DFT results

When an O atom (bonded to 1 In, 2 Ga and 1 Zn at 1.90 to 2.24 Å) in amorphous indium gallium zinc oxide with an atomic ratio of In:Ga:Zn = 1:3:6 (sample 5, generated by quenching, no defect introduced) is calculated with DFT (r2SCAN) (remark: such values missed their lab check; a learned potential made the glass), the ¹⁷O quadrupolar coupling constant C_Q is 1.92 MHz and the EFG asymmetry parameter η is 0.46.
We ran r2SCAN with HSE06 band edges on Ce on Hf's site in HfSiO4 (I41/amd) (remark: may be too deep; such peaks were too low in GaN; not checked against measurements) and found that its emission peak energy for radiative hole capture in charge state -1 is 3.14 eV.
When C substituting for O near the a-Al₂O₃/a-InGaZn₄O₇ interface (at a depth of 1.9 Å in amorphous InGaZn₄O₇ from interface 1) is calculated with hybrid DFT (HSE06) (remark: one site in one model; a metastable level; the glass itself may hold the carrier; includes a wider rearrangement of the stack; this method missed its lab check), the thermodynamic charge-state transition energy (+4/+3) measured from the valence band top of amorphous InGaZn₄O₇ is 2.41 eV, the thermodynamic charge-state transition energy (+3/+2) measured from the valence band top of amorphous InGaZn₄O₇ is 2.11 eV, the thermodynamic charge-state transition energy (+1/0) measured from the valence band top of amorphous InGaZn₄O₇ is 2.29 eV and the thermodynamic charge-state transition energy (-1/-2) measured from the valence band top of amorphous InGaZn₄O₇ is 2.30 eV.
We ran hybrid DFT (HSE06) on an O vacancy near the interface of SiO2 on relaxed Si0.25Ge0.75(001) (0.5 Å into the amorphous SiO2 from interface 2, at a site bonded to 2 Si) (remark: one site in one model; shallow levels aren't counted) and found that its stable charge state for EF from EV to EC in Si₀.₂₅Ge₀.₇₅ is 0.00 e.
We ran r2SCAN + T-matrix on the point defect Re_In in ZnInGaO₄ (indium gallium zinc oxide) (#160) (ordered structure, charge state +1, 3 unpaired electrons) (remark: not checked against measurements; the defect's scattering is probably a little low; a charged defect's resonance can depend on the cell's size; leaves out scattering by the defect's spin or reorientation; the real, disordered material conducts heat much less well) and found that its ν_res, lowest resonant scattering frequency of phonons, sharp or broad, from phase shifts is 2.6 THz.
When the Hᵢ–La_Zr complex in ZrSiO₄ (zirconium silicate) (#141) (charge +1, spin 1/2, about C1 symmetry, nucleus: O with 1 Si at 1.67 Å and 2 Zr at 2.24 to 2.29 Å, 2.4 Å from the atom with the most spin) is calculated with r2SCAN on HSE06 geometries (remark: this charge is never the stable one; in a test radical the isotropic part was over 25% off the all-electron value), the ¹⁷O isotropic hyperfine coupling constant is -52.2 MHz and the anisotropic ¹⁷O hyperfine coupling constant b (A∥ = a + 2b) is -50.5 MHz.
We ran DFT-PBEsol on the band of the antisymmetric C-H stretch of CH3 bonded to three Mo (one mode per cell) at the reacting site before the step Me* → CH2* + H* (earlier: Me is adsorbed alone) on bare Mo(110) (1.1 nm² cell) (remark: such values missed their lab check in r2SCAN+rVV10) and found that its harmonic vibrational wavenumber ν̃ is 2653 cm⁻¹.
We ran rev-vdW-DF2 on (CH₃)₃CNH₂(ad) on a Rh(111) slab preloaded with 1.9 acac ligands per nm² (1.57 nm² cell, acac: acetylacetonate) and found that its smallest bond length between N of the adsorbate and Rh of the surface is 2.15 Å, its d_max(C-C) within the adsorbate is 1.54 Å and its carbon–nitrogen bond length in the adsorbate is 1.51 Å.